{"compound": "bare ruthenium(0001)", "system": "reaction Hf(NMe2)4 → C8H23HfN4* + H* (by C-H scission; Hf(NMe2)4 = tetrakis(dimethylamido)hafnium) at a full inhibitor layer of butanethiol (bound by BuSH → C4H9S* + ½ H2; 5.7 per nm²), 1.57 nm² supercell", "method": "r2SCAN+rVV10", "remark": "not checked against measurements; a surface atom is drawn up, over an unknown barrier; from a constrained structure, not a true saddle", "transition-state energy referenced to the reactants at infinite separation [eV]": 4.46, "transition-state energy relative to the adsorbed state [eV]": 5.04, "increase in TS energy caused by the inhibitor, relative to the uninhibited surface, each at its best site [eV]": 8.03}
{"compound": "hydroxylated bixbyite In2O3(111) (3.4 bridging OH nm⁻²)", "system": "reaction O-H* + MoO2Cl2 → O-MoO2Cl* + HCl (first ligand exchange), 1.78 nm² surface cell", "method": "HSE06-D3(BJ)//r2SCAN+rVV10", "remark": "r2SCAN+rVV10 missed its lab check on barriers", "apparent barrier referenced to separated reactants [eV]": -1.43, "backward barrier from the adsorbed products [eV]": 0.21}
{"compound": "bare tungsten(110)", "system": "reaction HfCl4 → HfCl3* + Cl* at a full inhibitor layer of C6H6 (bound by C6H6 → C6H5* + ½ H2; 2.7 per nm²), less one molecule per cell,, 1.48 nm² supercell", "method": "rev-vdW-DF2//r2SCAN+rVV10", "remark": "not checked against measurements; from a constrained structure, not a true saddle", "transition-state energy referenced to the reactants at infinite separation [eV]": -2.46, "increase in TS energy caused by the inhibitor, relative to the uninhibited surface, each at its best site [eV]": 0.16}
{"compound": "clean TiN(100)", "system": "reaction MoO2Cl2 → MoO2Cl* + Cl* at a full inhibitor layer of trichloro(propyl)silane (bound by Si(nPr)Cl3 → SiC3H7Cl2* + Cl*; 1.7 per nm²), less one molecule per cell,, 1.78 nm² supercell", "method": "r2SCAN+rVV10", "remark": "not checked against measurements; its electronic state is in doubt", "transition-state energy referenced to the reactants at infinite separation [eV]": -3.21, "transition-state energy relative to the adsorbed state [eV]": 1.10, "increase in TS energy caused by the inhibitor, relative to the uninhibited surface, each at its best site [eV]": 0.74, "energy change of reaction from isolated reactants to adsorbed products [eV]": -3.38}
{"compound": "a-SiO2 (4.1 OH/nm²)", "system": "reaction [C4H12NSi]* + Ru(C6H6)(chd) → [C4H12NSi]Ru(C6H6)* + chd (Ru(C6H6)(chd) = (benzene)(1,3-cyclohexadiene)ruthenium) at a full inhibitor layer of bis(dimethylamino)dimethylsilane (bound by SiMe2(NMe2)2 + H* → SiC4H12N* + C2H7N; 2.1 per nm²), 1.45 nm² supercell", "method": "rev-vdW-DF2//r2SCAN+rVV10", "remark": "not checked against measurements; from a constrained structure, not a true saddle; one patch of a glass that a learned potential made; the slab has a lower form; the true top may be higher", "transition-state energy referenced to the reactants at infinite separation [eV]": 2.58, "transition-state energy relative to the adsorbed state [eV]": 3.27}
{"compound": "a-HfO2 (6.7 OH/nm²)", "system": "reaction O-[C3H9Si]* + MoO2Cl2 → O-MoOCl2(O[C3H9Si])* at a full inhibitor layer of (dimethylamino)trimethylsilane (bound by SiMe3(NMe2) + H* → SiC3H9* + C2H7N; 2.5 per nm²), 1.19 nm² supercell", "method": "optB88-vdW//r2SCAN+rVV10", "remark": "not checked against measurements; an unconfirmed saddle; one patch of a glass that a learned potential made", "transition-state energy referenced to the reactants at infinite separation [eV]": 0.30, "transition-state energy relative to the adsorbed state [eV]": 1.39}
{"compound": "a-SiCN:H (39 at.% H, Si36N22C28H54)", "system": "reaction Si-CH3 + H2O → Si-OH + CH4 of one molecule with one Si-CH3 bond, one bond selected for low E_product, r = 1.85 Å, θ(Si–C–X) = 108°/110°/114°, nearest neighbors of attacked Si: 2 N and 2 C, of leaving C: 3 H and 1 Si", "method": "PBE0-D3(BJ) on r2SCAN+rVV10 geometries", "remark": "barely checked against measurements; the glass is a bond-switching model; probably about 0.2 eV too low, to judge by coupled cluster on molecules", "reaction barrier measured from the free molecule and the empty glass [eV]": 2.58, "activation energy relative to the molecule's lowest-energy state next to the bond [eV]": 2.98}
{"compound": "amorphous Si3N4, surface groups: 4.3 NH2/nm² + 4.3 NH/nm²", "system": "reaction N-H* + MoCp2H2 → N-MoH(C5H5)2* + H2 (MoCp2H2 = bis(cyclopentadienyl)dihydridomolybdenum) at a full inhibitor layer of acetylacetone (enol) (bound by Hacac + NH2* → C5H7O2* + NH3; 3.4 per nm²), less one molecule per cell,, 1.16 nm² supercell", "method": "rev-vdW-DF2//r2SCAN+rVV10", "remark": "not checked against measurements; a spectator ligand has slipped on or left its metal; an unconfirmed saddle; its edge-sharing tetrahedra may be unusually reactive; one patch of a glass that a learned potential made; the slab has a lower form", "transition-state energy referenced to the reactants at infinite separation [eV]": 2.68, "transition-state energy relative to the adsorbed state [eV]": 3.35, "increase in TS energy caused by the inhibitor, relative to the uninhibited surface, each at its best site [eV]": 0.85}